α-CO, uniaxially strained by -3.6% along [001] by HSE06+D3 (remark: doubtful: two programs disagree under rev-vdW-DF2) → mean atomic volume 22.0 Å³ per atom
BaHfAs2 (space group P63/mmc, #194) by DFT-LDA → mean atomic volume 24.7 Å³ per atom
P4SeO7 (space group P-1, #2), 2 GPa by rev-vdW-DF2 → mean atomic volume 14.0 Å³ per atom
NiVO4 (space group P2/c) by r²SCAN → mean atomic volume 9.3 Å³ per atom
MgAgHg2Te4 (space group Ama2, #40) by r²SCAN → mean atomic volume 33.9 Å³ per atom
FeCo4Pt6Zn (space group Pmm2) by SevenNet-l3i5 (machine-learned potential) → mean atomic volume 13.6 Å³ per atom
V3Co2Pt (space group P4/mmm, #123) by rSCAN → mean atomic volume 12.3 Å³ per atom
AuPAs (space group P213) by WC → mean atomic volume 19.1 Å³ per atom
NbPdSi (space group Pnma, #62) by HSE12 → mean atomic volume 14.9 Å³ per atom
Mn2Pd3Al (space group P4mm, #99), spin polarization neglected by GGA-PBEsol → mean atomic volume 13.1 Å³ per atom
MgCu2WN4 (space group I-42m, #121) by PET-MAD-S 1.6 (machine-learned potential) → mean atomic volume 11.8 Å³ per atom
TlSe-type In0.5Ga0.5Se, 1 GPa by HISS+SOC → mean atomic volume 25.1 Å³ per atom
SbGaN2 (space group R-3m) by r2SCAN-L → mean atomic volume 12.5 Å³ per atom
C6H9N3S2 (space group P21, #4) by rVV10 → mean atomic volume 11.5 Å³ per atom
Pb2AlNbO6 (space group Fm-3m, #225), uniaxially strained by -1.2% along [110] by HSE → mean atomic volume 11.9 Å³ per atom
CoRuNi4Zn2C2 (space group I4/mmm) by r²SCAN → mean atomic volume 10.7 Å³ per atom